{"compound": "Cl solute atom at a CSL interface of Ir(111) and Ti(0001)", "system": "1 solute per 1.02 nm², 16:13 surface unit cell match, twist angle 13.9°, Ti strain 2.7% and 2.7%", "method": "RPBE", "remark": "the same calculation in r2SCAN missed its lab check; an idealized interface, with no sites tried inside the Ti; the interface's composition is only metastable; a lower structure may exist; a lower, rearranged form isn't counted; the conductor would break within itself first", "Δ(2γ_int) per solute atom in the Rice-Wang model, solute on the Ti fracture surface (negative = embrittling) [eV]": -6.08}
{"compound": "Cl in place of Sc at the Al3Sc(111) / TaN(0001) (WC-type, Ta-terminated) coincidence interface", "system": "1 solute per 0.87 nm², 1:4 surface unit cell match, twist angle 0°, TaN strain -1.6% and -1.6%", "method": "r2SCAN", "remark": "this method missed its lab check; an idealized interface, with no sites tried inside the TaN; the host has moments that may be an artifact; the conductor would break within itself first", "effect of solute on work of separation, per solute atom, Rice-Wang (positive = cohesion-enhancing, negative = embrittling), TaN-side fracture surface carrying the solute [eV]": -3.10, "change in work of separation per unit area, solute on the TaN fracture surface [J m⁻²]": -0.57}
{"compound": "interstitial B at the tetragonal MoSi2(110)/Ti-terminated TiN(111) interface", "system": "1 solute per 0.71 nm², 4:9 surface unit cell match, twist angle 0.1°, TiN strain 0.9% and 0.6%", "method": "RPBE", "remark": "the same calculation in r2SCAN missed its lab check; an idealized interface, with no sites tried inside the TiN; the conductor would break within itself first", "effect of solute on work of separation, per solute atom, Rice-Wang (positive = cohesion-enhancing, negative = embrittling), MoSi2-side fracture surface carrying the solute [eV]": 0.00}
{"compound": "Ti at the Σ11 (113)[1-10] symmetric tilt grain boundary of fcc Cu", "system": "one impurity atom per 0.85 nm²", "method": "PBEsol", "remark": "only its sign in r2SCAN was checked against measurements", "Rice-Wang ΔW_sep per solute, most favorable free-surface site on either side of the fracture (< 0 embrittling) [eV]": -0.03}
{"compound": "Co on the Cu site at the (112)[1-10] symmetric tilt grain boundary in θ-CuAl2", "system": "one impurity atom per 0.83 nm²", "method": "RPBE", "remark": "not checked against measurements; the fracture surfaces are metastable", "effect of solute on work of separation, per solute atom, Rice-Wang (positive = cohesion-enhancing, negative = embrittling), without solute rearrangement to other surface sites [eV]": 0.72}
{"compound": "Zr substituting for Ni at the Σ3 (111)[1-10] symmetric tilt grain boundary in CsCl-type NiAl", "system": "one solute atom per 0.57 nm²", "method": "r2SCAN", "remark": "not checked against measurements", "Rice-Wang ΔW_sep per solute, most favorable free-surface site on either side of the fracture (< 0 embrittling) [eV]": -1.38, "change in work of separation per unit area (solute at its most stable site on either fracture surface) [J m⁻²]": -0.39, "fracture-surface segregation energy, lowest over the sites of both surfaces, relative to substitutional solute in bulk NiAl (negative = attractive) [eV]": -2.33}
{"compound": "Cu at the Σ11 (113)[1-10] symmetric tilt grain boundary in fcc Rh", "system": "one solute atom per 0.84 nm²", "method": "r2SCAN", "remark": "only its sign was checked against measurements", "Rice-Wang ΔW_sep per solute, most favorable free-surface site on either side of the fracture (< 0 embrittling) [eV]": -0.42, "change in work of separation per unit area (solute at its most stable site on either fracture surface) [J m⁻²]": -0.08}
{"compound": "Sb substituting for Si at the coincidence interface of tetragonal MoSi2(110) with β-Si3N4(0001)", "system": "1 solute per 0.53 nm², 3:1 surface unit cell match, twist angle 29.9°, Si3N4 strain 3.1% and 2.8%", "method": "r2SCAN", "remark": "this method missed its lab check; an idealized interface, with no sites tried inside the Si3N4; the fracture surfaces are metastable", "effect of solute on work of separation, per solute atom, Rice-Wang (positive = cohesion-enhancing, negative = embrittling), MoSi2-side fracture surface carrying the solute [eV]": -0.88, "change in work of separation per unit area, solute on the MoSi2 fracture surface [J m⁻²]": -0.27}
{"compound": "P on the Sc site at the coincidence interface between Al3Sc(111) and Ti-terminated TiN(111)", "system": "1 solute per 0.87 nm², 1:4 surface unit cell match, twist angle 0°, TiN strain -3.4% and -3.4%", "method": "PBEsol", "remark": "the same calculation in r2SCAN missed its lab check; an idealized interface, with no sites tried inside the TiN; the conductor would break within itself first", "effect of solute on work of separation, per solute atom, Rice-Wang (positive = cohesion-enhancing, negative = embrittling), TiN-side fracture surface carrying the solute [eV]": -0.09}
{"compound": "H at the Σ13 (431)[-111] symmetric tilt grain boundary in bcc Mo", "system": "one solute atom per 1.01 nm²", "method": "PBEsol", "remark": "only its sign in r2SCAN was checked against measurements", "Rice-Wang ΔW_sep per solute, most favorable free-surface site on either side of the fracture (< 0 embrittling) [eV]": -0.56}
{"compound": "S on a grain-boundary Sc site in L12 Al3Sc (Σ11 symmetric tilt, plane (113), axis [1-10])", "system": "one impurity atom per 1.11 nm²", "method": "PBEsol", "remark": "not checked against measurements", "Rice-Wang ΔW_sep per solute, most favorable free-surface site on either side of the fracture (< 0 embrittling) [eV]": -1.77}
{"compound": "S_W substitutional defect at the coincidence-site interface of tetragonal-phase WSi2(110) and Ta-terminated WC-structured TaN(0001)", "system": "1 solute per 0.71 nm², 4:9 surface unit cell match, twist angle 0.2°, TaN strain 3.1% and 2.3%", "method": "PBEsol", "remark": "the same calculation in r2SCAN missed its lab check; an idealized interface, with no sites tried inside the TaN; the conductor would break within itself first", "effect of solute on work of separation, per solute atom, Rice-Wang (positive = cohesion-enhancing, negative = embrittling), WSi2-side fracture surface carrying the solute [eV]": -2.95}
{"compound": "Co solute at the Cu(111)∥bcc-Ta(110) CSL interface", "system": "1 solute per 0.78 nm², 14:10 surface unit cell match, twist angle 10.2°, Ta strain 3.1% and -2.7%", "method": "r2SCAN", "remark": "this method missed its lab check; an idealized interface, with no sites tried inside the Ta; the conductor would break within itself first", "Δ(2γ_int) per solute atom in the Rice-Wang model, solute on the Cu fracture surface (negative = embrittling) [eV]": 0.28, "change in ideal work of separation per area, solute remaining on the Cu surface [J m⁻²]": 0.06}
{"compound": "Si solute at the Σ5(210)[001] STGB in fcc Ir", "system": "one impurity atom per 0.83 nm²", "method": "PBEsol", "remark": "only its sign in r2SCAN was checked against measurements; the fracture surfaces are metastable", "Rice-Wang ΔW_sep per solute, most favorable free-surface site on either side of the fracture (< 0 embrittling) [eV]": -1.08}
{"compound": "Ni at the Σ9 (221)[1-10] symmetric tilt grain boundary in fcc Ag", "system": "one solute atom per 0.76 nm²", "method": "PBEsol", "remark": "only its sign in r2SCAN was checked against measurements", "Rice-Wang ΔW_sep per solute, most favorable free-surface site on either side of the fracture (< 0 embrittling) [eV]": 0.07}
{"compound": "H at the Rh(111)/TiN(111) coincidence interface with N-terminated TiN", "system": "1 solute per 1.00 nm², 16:13 surface unit cell match, twist angle 13.9°, TiN strain -0.4% and -0.4%", "method": "PBEsol", "remark": "the same calculation in r2SCAN missed its lab check; an idealized interface, with no sites tried inside the TiN", "Δ(2γ_int) per solute atom in the Rice-Wang model, solute on the Rh fracture surface (negative = embrittling) [eV]": -0.79}
{"compound": "hydrogen at the coincidence-lattice interface of ruthenium (0001) with the nitrogen-terminated (111) face of TiN", "system": "1 solute per 1.01 nm², 16:13 surface unit cell match, twist angle 13.9°, TiN strain 0.3% and 0.3%", "method": "r2SCAN", "remark": "this method missed its lab check; an idealized interface, with no sites tried inside the TiN", "effect of solute on work of separation, per solute atom, Rice-Wang (positive = cohesion-enhancing, negative = embrittling), TiN-side fracture surface carrying the solute [eV]": -1.65, "change in work of separation per unit area, solute on the TiN fracture surface [J m⁻²]": -0.26}
{"compound": "B interstitial at the coincidence-lattice interface between tetragonal MoSi2(110) and Si-terminated 3C-SiC(111)", "system": "1 solute per 0.71 nm², 4:9 surface unit cell match, twist angle 0.1°, SiC strain -2% and -2.3%", "method": "PBEsol", "remark": "the same calculation in r2SCAN missed its lab check; an idealized interface, with no sites tried inside the SiC; a lower, rearranged form isn't counted", "effect of solute on work of separation, per solute atom, Rice-Wang (positive = cohesion-enhancing, negative = embrittling), MoSi2-side fracture surface carrying the solute [eV]": 0.03}
{"compound": "Si at the Σ13 (31-40)[0001] symmetric tilt grain boundary in hcp Ru", "system": "one solute atom per 0.83 nm²", "method": "RPBE", "remark": "only its sign in r2SCAN was checked against measurements; the host has moments that may be an artifact", "effect of solute on work of separation, per solute atom, Rice-Wang (positive = cohesion-enhancing, negative = embrittling), without solute rearrangement to other surface sites [eV]": -0.08}
{"compound": "Mo at the Rh(111)/β-Si3N4(0001) coincidence interface", "system": "1 solute per 1.56 nm², 25:3 surface unit cell match, twist angle 30°, Si3N4 strain 2% and 2%", "method": "RPBE", "remark": "the same calculation in r2SCAN missed its lab check; an idealized interface, with no sites tried inside the Si3N4; includes a transfer of charge that parted faces wouldn't have", "effect of solute on work of separation, per solute atom, Rice-Wang (positive = cohesion-enhancing, negative = embrittling), Si3N4-side fracture surface carrying the solute [eV]": 2.46}
{"compound": "C at the coincidence interface of Rh(111) with Si-terminated 3C-SiC(111)", "system": "one solute atom per 0.75 nm², matched at 4:3 surface cells, rotated by 30°, SiC strained by 0.7% and 0.7%", "method": "r2SCAN", "remark": "this method missed its lab check; an idealized interface, with no sites tried inside the SiC; the conductor would break within itself first", "Δ(2γ_int) per solute atom in the Rice-Wang model, solute on the Rh fracture surface (negative = embrittling) [eV]": -0.36, "change in ideal work of separation per area, solute remaining on the Rh surface [J m⁻²]": -0.08}
{"compound": "B in an interstitial position at the (113) twin GB of C54 TiSi2", "system": "one solute per 0.72 nm² of boundary, lattice parameters ordered a < b < c", "method": "r2SCAN", "remark": "not checked against measurements; the fracture surfaces are metastable", "Rice-Wang ΔW_sep per solute, most favorable free-surface site on either side of the fracture (< 0 embrittling) [eV]": -0.55, "change in work of separation per unit area (solute at its most stable site on either fracture surface) [J m⁻²]": -0.12, "surface binding energy of the solute with respect to an interstitial site in bulk TiSi2, most stable site on either fracture surface, negative for binding [eV]": -1.29}
{"compound": "Σ3 (112)[1-10] symmetric tilt CSL boundary in CsCl-type IrAl with Ir substituted by P", "system": "one impurity atom per 0.88 nm²", "method": "r2SCAN", "remark": "not checked against measurements", "Rice-Wang ΔW_sep per solute, most favorable free-surface site on either side of the fracture (< 0 embrittling) [eV]": -4.03, "change in work of separation per unit area (solute at its most stable site on either fracture surface) [J m⁻²]": -0.74, "fracture-surface segregation energy, lowest over the sites of both surfaces, relative to substitutional solute in bulk IrAl (negative = attractive) [eV]": -5.09}
{"compound": "N at the coincidence interface of Cu(111) with two sheets of graphene", "system": "one solute atom per 0.66 nm², matched at 12:13 surface cells, rotated by 16.1°, graphene strained by -1.5% and -1.5%", "method": "RPBE+D4", "remark": "the same calculation in r2SCAN missed its lab check; an idealized interface, with no sites tried inside the graphene", "Δ(2γ_int) per solute atom in the Rice-Wang model, solute on the Cu fracture surface (negative = embrittling) [eV]": -0.22}